Si(100)-(2×1) with every dimer capped by one OH and one H, the OH groups aligned on one side of the row, C atom (bonded to 3 H and Ga; one of 3 alike) of intact adsorbed GaMe3, 0.85 nm⁻² coverage
functional: HSE06 ΔSCF on r2SCAN+rVV10 geometries
remark: its lab check passed, but had no case like this
C 1s XPS binding energy referred to the vacuum level of the surface before adsorption and calibrated to a single measured peak: 287.63 eV

amorphous In-Ga-Zn oxide (In:Ga:Zn = 1:3:2), O atom (bonded to 1 In, 2 Ga and 1 Zn at 1.94 to 2.10 Å), defect-free, quenched sample 3
functional: HSE06 on r2SCAN geometries
remark: such values missed their lab check; a learned potential made the glass
C_Q (e²qQ/h) of ¹⁷O: -1.92 MHz

aqueous [Cu(C6H5O7)(H2O)3]⁻, octahedral, doublet, ligand bound by 1 alcohol OH and 2 carboxyl O, protonated at coordinated alcohol O; ligand, in any protonation state: citrate
functional: ωB97M-V/SMD//B3LYP-D4 with no outer waters
intrinsic atomic orbital partial charge on copper: 1.42 e
intrinsic atomic orbital charge on the citrate ligand: -2.64 e
⟨q_IAO⟩ of the H₂O ligands: 0.07 e
most positive H atomic charge (IAO): 0.437 e
integrated spin density on Cu: 0.77

Al (aluminum) in Fm-3m, (111) slab, reconstruction not included
functional: PBEsol
remark: not checked against measurements
vacuum work function: 4.1 eV
experimental value: work function 4.26 eV (fcc, (111) face, photoelectric)

Si32P4O74 supercell representing PSG with Si/P = 8, reaction P=O + NH3 → P(NH2)-OH of one molecule with one P=O bond, at one 1.45 Å bond picked for a low transition state and for a low product, with the attacked P bonded to 4 O, and the double bond's O to 1 P
functional: rev-vdW-DF2 on r2SCAN+rVV10 geometries
remark: not checked against measurements; the glass is a bond-switching model; other bonds change too
ΔE(free molecule + empty glass → pre-reaction complex): -0.72 eV

clean Ru(0001), reaction CoCp(CO)2 → CoCp(CO)2* (between the inhibitors; CoCp(CO)2 = dicarbonyl(cyclopentadienyl)cobalt) at a full inhibitor layer of (dimethylamino)trimethylsilane (bound by SiMe3(NMe2) → SiC5H14N* + ½ H2; 1.9 per nm²), supercell area of 1.57 nm²
functional: rev-vdW-DF2//r2SCAN+rVV10
remark: not checked against measurements; its electronic state is in doubt; other bonds change too; the inhibitors move aside, over an unknown barrier
reaction energy before product desorption, relative to the separated reactants: -2.15 eV

S-for-Al substitution at the coincidence-type interphase boundary between (111)-oriented Al3Sc and (0001)-oriented Ru, substituting on the most open Al site, one solute atom per 0.87 nm², matched at 3:13 surface cells, rotated by 16.1°, Ru strained by 2.7% and 2.7%
functional: r2SCAN
remark: not checked against measurements; an idealized interface, with no sites tried inside the Ru; the two sides sheared, so it depends on the coverage
energy of the segregated solute minus that of the solute on a substitutional site in bulk Al3Sc: -0.50 eV

alpha-quartz SiO2 in P3221, C on Si's site next to Ge on Si's site, charge 0
functional: r2SCAN
Bader charge of one O atom 2.8 Å from the defect center: -1.46 e
Bader charge of one Si atom 3.2 Å from the defect center: 3.26 e
Bader charge of one Si atom 3.5 Å from the defect center: 3.26 e
Bader charge of one Si atom 3.6 Å from the defect center: 3.26 e
Bader charge of one Si atom 3.8 Å from the defect center: 3.26 e
Bader charge of one Si atom 3.9 Å from the defect center: 3.25 e

Ni(PF3)4 on the mixed nickel/silicon-terminated NiSi (111) surface
functional: r2SCAN+rVV10//rev-vdW-DF2
remark: the same calculation in rev-vdW-DF2 missed its lab check on binding energies
harmonic-oscillator adsorption free energy at 10 Pa, 200 °C: 0.74 eV
harmonic-oscillator adsorption free energy at 10 Pa, 300 °C: 1.02 eV
harmonic-oscillator adsorption free energy at 10 Pa, 400 °C: 1.29 eV

monoclinic hafnium oxide in P21/c, defect pair of substitutional lanthanum on the hafnium site and a vacant oxygen site (La_Hf–Va_O), at the O site with 3 Hf neighbors (average distance 2.08 Å), spin moment 1 μB in the +2 charge state and 0 μB in the +1 charge state
functional: HSE06
remark: such values missed their lab check
effective vibrational energy ħΩ of the charge +2 state along the +2/+1 configuration coordinate: 24 meV
Franck–Condon energy E_FC in final charge state +1, from the ground-state geometry of initial charge state +2: 1.46 eV
HR factor, q = +1, starting at the q = +2 geometry: 42
effective vibrational energy ħΩ of the charge +1 state along the +2/+1 configuration coordinate: 31 meV
FWHM at 0 K of the luminescence from electron capture by a centre of charge +2: 0.57 eV

gaseous (dimethylamino)trimethylsilane (SiMe3(NMe2)), C atom (bonded to 3 H and Si; one of 3 alike), isolated molecule
functional: r2SCAN+rVV10
d(C–H): 1.09 Å
d(C–Si): 1.87 Å

[Ce(OH)3(H2O)4]⁺ cation in water, pentagonal bipyramid, spin multiplicity 1
functional: ωB97M-V/SMD//B3LYP-D4 with 12 explicit outer waters
avg. total IAO charge on outer H₂O: 0.28 e

amorphous Al2O3 with 7.2 OH per nm², reaction Mo(CO)6 → Mo(CO)5* + CO at a full inhibitor layer of butylamine (bound by BuNH2 + OH* → C4H10N* + H2O; 3.6 per nm²), 1.11 nm² cell
functional: r2SCAN+rVV10
remark: not checked against measurements; an unconfirmed saddle; one patch of a glass that a learned potential made; the slab has a lower form
energy of the transition state with respect to the separated reactants: 0.79 eV
surface reaction barrier starting from the adsorbed state: 1.34 eV

B2 NiAl in Pm-3m, Ru on Ni's site
functional: PBEsol
remark: not checked against measurements
isotropic elastic dipole (positive for lattice expansion): 3.9 eV

a-InGaZnO (In:Ga:Zn = 1:1:2), O atom (bonded to 1 In, 1 Ga and 1 Zn; to 2 In and 1 Ga without the defect; 2.94 Å from the defect) at an O vacancy holding one H (charge -1; as H on metal; the missing O was bonded to 3 In and 1 Zn; nearest metals Zn at 1.9 Å, In at 2.2 Å, In at 2.6 Å, In at 3.1 Å and Zn at 3.7 Å)
functional: HSE06 on r2SCAN geometries
remark: such values missed their lab check; a learned potential made the glass; metals trap two of the electrons, and in HSE06 such forms are almost never as stable as charge +1; includes a lasting rearrangement of the glass
C_Q (e²qQ/h) of ¹⁷O: 4.77 MHz

NF3 on p(2×2)-O/Ir(111), 0.25 ML O in fcc hollows, coverage 0.98 per nm², reacted: split into NO (with O from the surface, unbound) and 3 × F (on Ir), 3 F-N bonds opened
functional: vdW-DF2
remark: not checked against measurements; other products may be lower
reactive adsorption energy from the gas (negative if exothermic): -3.91 eV

P42/nmc-phase Hf0.5Zr0.5O2 with 12.5% Al and 6.25% Si cation substitution, compensated by vacancies on 3.12% of the O sites, fully relaxed Hf13Zr13Al4Si2O62 supercell, one special quasi-random structure
functional: HSE06 on r2SCAN+rVV10 geometries
remark: the same calculation in r2SCAN+rVV10 missed its lab check; the polar phase is strongly distorted; the tetragonal cell is distorted, and is tetragonal only on average
ΔE relative to the polar Pca2_1 phase: -112.3 meV per formula unit

interstitial F in amorphous Ga-Zn oxide (Ga:Zn = 1:5), at a site where it rests at charge -1 as a fluoride ion, with F bonded to Zn at 1.95 Å, Zn at 2.02 Å, Zn at 2.21 Å, Fermi level at the conduction band minimum, against ½F2
functional: DD-PBE0
remark: a learned potential made the glass; not checked against measurements; one site in one model
formation energy of the defect in the -1 charge state: -4.40 eV

gas-phase ion-pair formation e⁻ + AlMe(OMe) → Al(OMe)⁺ + CH3⁻ + e⁻
functional: r2SCAN-D4//ωB97X-D3(BJ)
remark: not checked against measurements
thermodynamic threshold (T = 0 K): 10.11 eV

anatase (titanium dioxide), substitutional scandium on the titanium site (Sc_Ti)
functional: HSE06
nearest-neighbour Sc–O distance, charge state +3: 1.92 Å
Sc off-site displacement, q = +3: 0.17 Å
nearest-neighbour Sc–O distance, charge state +2: 1.93 Å
Sc off-site displacement, q = +2: 0.27 Å
nearest-neighbour Sc–O distance, charge state -1: 2.04 Å
Sc off-site displacement, q = -1: 0.00 Å

beta-silicon nitride, substitutional osmium on the silicon site (Os_Si), defect charge of 0
functional: r2SCAN
Bader charge of one N atom 1.9 Å from the defect center: -1.83 e
⟨q_Bader⟩ over 3 N atoms at 2.0 Å from the defect centre: -1.95 e
Bader charge of one N atom 2.6 Å from the defect center: -2.25 e
Bader charge of one Si atom 2.8 Å from the defect center: 3.08 e
⟨q_Bader⟩ over 4 Si atoms at 3.0 Å from the defect centre: 3.08 e
Bader charge of one Si atom 3.1 Å from the defect center: 3.09 e

an NbOI2-type monolayer of NbOBr2, at +4% biaxial strain, in a form with the cell's two metals shifted opposite ways, on the polar form's lattice
functional: r2SCAN
remark: not checked against measurements
E − E_polar: 20.91 meV per 8-atom cell

Si dangling bond (backed by two O and one Si) with added OH near the interface of SiO2 on Si0.75Ge0.25(110) strained to Si, at a depth of 1.4 Å in amorphous SiO2 from interface 1
functional: HSE06
remark: one site in one model; shallow levels aren't counted; a lower structure may be missing
stable charge state for E_F from E_V to E_C in Si0.75Ge0.25: 0.00 e

the reaction SiI3CH3* → SiI2CH3* + I* on Si-terminated Mo3Si(110)
functional: optB88-vdW//rev-vdW-DF2
remark: the same calculation in rev-vdW-DF2 missed its lab check
activation barrier relative to the adsorbed reactant: 0.17 eV
transition-state energy referenced to the vapor-phase reactant: -2.02 eV

Mn at the Σ11 (113)[1-10] symmetric tilt grain boundary in fcc Cu, Cu-site substitution, solute areal density 1.18 nm⁻²
functional: PBEsol + Landauer transport
remark: the same calculation in r2SCAN missed its lab check on pure metals' clean boundaries; what a magnetic solute adds depends strongly on the functional; may not be converged
added area-specific resistance vs. the undoped boundary: 0.0527 fΩ m²
resistance-area product: 0.118 fΩ m²
average electron reflection coefficient: 11.8 %
conductance per area from the Landauer formula: 1.002 ×10¹⁵ S/m²

Al2SiO5 with an amorphous structure, reaction Al-O + H2O → Al-OH + H-O of one molecule with one Al-O bond, at one representative 1.87 Å Al–O bond, attacked Al coordinated by 5 O, leaving O by 4 Al at 84°, 123° and 138° to that bond
functional: r2SCAN+rVV10
remark: barely checked against measurements; a learned potential made the glass; probably about 0.2 eV too low, to judge by coupled cluster on molecules; the search is unsure in glasses with a metal; the highest of 2 saddles
E_TS (vs. free gas + empty glass): 1.66 eV

Mo (molybdenum) in Im-3m, exchange of a solute Nb atom with a neighboring Mo vacancy, jump distance 2.73 Å, fractional displacement (0.5, 0.5, 0.5)
functional: PBEsol
remark: not checked against measurements
saddle-point energy relative to the initial state: 1.16 eV

amorphous InGaZnO4 (cooled at 270 K/ps), O atom (of a hydroxyl; neighbours Ga at 1.89 Å (which has 4 O), Zn at 2.00 Å (4 O), In at 2.48 Å (6 O); H at 1.017 Å; 1.02 Å from the defect) at interstitial H (charge +1; as a hydroxyl; nearest metals Zn at 2.4 Å, In at 2.6 Å, Ga at 2.6 Å, In at 2.8 Å and In at 2.9 Å), 1 eV broadening, energy scale calibrated to ZnO's measured peak
functional: r2SCAN with half a core hole
remark: such values missed their lab check; a learned potential made the glass
photon energy at which the O K-edge absorption cross section first reaches 0.25 Mb: 534.02 eV
centroid energy of the O K-edge absorption spectrum between 528 and 548 eV: 540.51 eV
O K-edge XANES peak energy (peak 1 of 2): 537.3 eV
energy of the 2nd of 2 maxima in the oxygen K-edge X-ray absorption spectrum: 541.6 eV

RhAl in Pm-3m, B trapped at a vacancy of Rh, B next to 8 Al and 6 Rh, including the vacancy's formation, B taken from B2H6 with release of H2, removed Rh referred to the pure element
functional: r2SCAN+rVV10 on rescaled r2SCAN geometries
remark: not checked against measurements
E_sol (no ZPE): 4.60 eV
E_sol incl. r2SCAN ZPE: 4.20 eV

Al(acac)Cl2 adsorbed on Al-terminated θ-CuAl2(001), acac: acetylacetonate
functional: optB88-vdW//rev-vdW-DF2
remark: the same calculation in rev-vdW-DF2 missed its lab check on binding energies; an adsorbate has partly split
harmonic-oscillator adsorption free energy at 10 Pa, 200 °C: -0.74 eV
harmonic-oscillator adsorption free energy at 10 Pa, 300 °C: -0.43 eV
harmonic-oscillator adsorption free energy at 10 Pa, 400 °C: -0.12 eV

gaseous Mn(MeCp)(CO)2, name: dicarbonyl(methylcyclopentadienyl)manganese
functional: ωB97M-V//ωB97X-D3(BJ)
Mn 3d weight in the excess-electron MO of the relaxed anion: 38 %
C 2p weight in the excess-electron MO of the relaxed anion: 38 %
O 2p weight in the excess-electron MO of the relaxed anion: 21 %
RMS radius of the excess-electron orbital in the relaxed anion: 1.8 Å

SiH2CH3* → CH3* + SiH2* on Si-terminated CoSi2(111)
functional: RPBE//rev-vdW-DF2
remark: not checked against measurements
ΔE_rxn (species adsorbed separately): 0.04 eV